Calculated properties

Q: What does ωB97M-V/SMD//B3LYP-D4 give for the first transition state in the aqueous cleavage of the Ge-O bond of GeH2(SiH3)-OH (a cluster model of SiGe) by acid hydrolysis with H3O⁺ (3 further explicit waters, etchant at 1 mol/L, associative path; at this point: Ge-O forms and H transfer)?
A: The Ge-O Wiberg bond order (bond to the leaving group) is 0.60, the intrinsic atomic orbital charge on the central Ge is 0.63 e, the intrinsic atomic orbital charge on the leaving O is -0.77 e and the Ge-O Wiberg bond order (forming bond) is 0.07.

Q: What does RPBE//rev-vdW-DF2 give for adsorbed RhCl on Rh(111) with preadsorbed O at 9.9 atoms/nm² (slab area 1.01 × 10⁻¹⁴ cm² per cell) (remark: the same calculation in rev-vdW-DF2 missed its lab check on clean surfaces; the layer rearranges into a higher form than its reference, and a lower one may exist; the search may have missed a lower arrangement of the layer)?
A: The formation energy (against Rh(s), HCl(g) and H2(g)) is 1.44 eV and the change in adsorption energy from the clean surface (positive if weaker) is 0.91 eV.

Q: What does HSE give for Mg3Ir (space group P63cm) (r2SCAN structure)?
A: The ballistic conductance per area (across the (0001) plane) is 0.434 ×10¹⁵ S/m², the ballistic conductance per area (across the (10-10) plane) is 0.426 ×10¹⁵ S/m², the ballistic conductance per area (across the (11-20) plane) is 0.430 ×10¹⁵ S/m² and the ballistic conductance per area (across the (10-11) plane) is 0.473 ×10¹⁵ S/m².

Q: What does DD-PBE0 give for an O vacancy in amorphous In-Ga oxide (In:Ga = 1:5) (180-atom sample no. 2, Fermi level at the conduction band minimum, against ½O2) (remark: a learned potential made the glass; not checked against measurements)?
A: The formation energy at the most stable site (charge +2) is 4.08 eV and the formation energy at the most stable site (charge 0) is 2.90 eV.

Q: What does rev-vdW-DF2 give for CHCHCC* ⟶ CCHCC* + H* at the Si-terminated (011) facet of PtSi (lattice constants b < a < c) (remark: this method missed its lab check)?
A: The activation barrier from the adsorbed reactant is 1.80 eV.

Q: What does LAK on r²SCAN geometries give for a Ga atom (bonded to 4 O; 3.66 Å from the defect) at an O vacancy (charge +2; the missing O was bonded to 1 In, 1 Ga and 2 Zn; nearest metals In at 2.4 Å, Zn at 2.5 Å, Zn at 2.8 Å, Ga at 3.0 Å and Ga at 3.3 Å) in amorphous In-Ga-Zn oxide (In:Ga:Zn = 1:3:2) (remark: such values missed their lab check; a learned potential made the glass)?
A: The quadrupole coupling C_Q of ⁷¹Ga is 18.6 MHz.

Q: What does RPBE give for Pt5 cluster adsorbed on the bare theta-TaN(0001) surface with Ta termination (without surface reaction) (remark: the same calculation in r2SCAN+rVV10 missed its lab check)?
A: The energy of the heaped or upright form less the flat-lying form is 2.41 eV.

Task: estimate the r²SCAN+rVV10 result for the reaction O-H* + WF6 → O-WF5* + HF on amorphous HfO2 with 6.7 OH per nm² (1.19 nm² cell) (remark: one patch of a glass that a learned potential made).
Answer: length of the new W-O bond in the product 1.77 Å

Task: estimate the PBE0-D3(BJ) result for the gas-phase reaction InBr3(C2H4) → InBr3 + C2H4 (remark: this method missed its lab check).
Answer: bond dissociation enthalpy at 298 K 48.2 kJ/mol and reaction entropy at 298 K and 1 bar 127 J/(mol K)

Q: What does TASK give for Heusler MgNi2Sn (remark: not checked against measurements)?
A: The product ρλ of resistivity and mean free path (constant mean free path) is 8.24 ×10⁻¹⁶ Ω m².

Q: What does PBEsol + Boltzmann transport with electron-phonon scattering give for elemental rubidium (space group Im-3m)?
A: The phonon-limited resistivity at 295 K is 13.8 μΩ cm and the electron mean free path at 295 K, as ρλ over the phonon-limited resistivity is 18.0 nm.

Q: What does r²SCAN-D4/SMD//B3LYP-D4 give for aq. H2O2 oxidation of InCl2(H2O)-SbH2 (In-Sb bond, InSb cluster model) (extra explicit H2O: 3, etchant: 1 mol/L, reaction type: multistep oxidation) (remark: this method missed its lab check; in ωB97M-V/SMD it lies below a neighboring minimum, so is no barrier from that side; the vibrations don't confirm a saddle; includes the metal's uptake of water; the metal may hold too few waters)?
A: The Gibbs energy of the third transition state relative to the separated reactants (In-Sb breaks, 25 °C) is -247.3 kJ/mol.

Q: What does HSE give for wurtzite Al0.67Sc0.33N with 4.17% Zn and 4.17% Si on the cation sublattice (no applied stress, one SQS realization with cell contents Al28Sc16Si2Zn2N48) (remark: not checked against measurements)?
A: The lattice constant a is 3.259 Å and the lattice constant c is 5.015 Å.

Q: What does HSE give for Zr incorporated on the Al sublattice in sapphire (aluminum(III) oxide) (charge -1, spin 1, about C3 symmetry, nucleus: Zr with 6 O at 2.12 to 2.23 Å, part of the defect and with the most spin) (remark: not checked against measurements)?
A: The quadrupole coupling eQVzz/h of ⁹¹Zr is -64.6 MHz and the field-gradient asymmetry η is 0.00.

Q: What does r²SCAN + Boltzmann transport with a constant mean free path give for LiRh2Si2 (space group P4/mbm) (geometry optimized at the r²SCAN level) (remark: this method missed its lab check; the mean Hall coefficient's sign depends on the scattering that is assumed; the bands' parts of the mean Hall coefficient nearly cancel, so unequal scattering could change even its sign)?
A: The ordinary weak-field Hall coefficient at 295 K (negative if electron-like) (field along a) is 1.82 ×10⁻¹⁰ m³/C, the ordinary weak-field Hall coefficient at 295 K (negative if electron-like) (field along c) is -3.08 ×10⁻¹⁰ m³/C and the ordinary weak-field Hall coefficient at 295 K (negative if electron-like) (averaged over directions) is 0.185 ×10⁻¹⁰ m³/C.

Task: estimate the PBE0-D3(BJ) result for the gas-phase reaction Ti(NMe2)3(OEt) → Ti(NMe2)2(OEt) + NMe2.
Answer: Ti-N distance to the leaving ligand in the reactant 1.897 Å, total Wiberg-Mayer bond order to the leaving ligand 0.96, relaxed force constant of the bond that breaks 306 N/m, Bader charge on the leaving ligand in the reactant -0.52 e and electronic dissociation energy to unrelaxed fragments 356 kJ/mol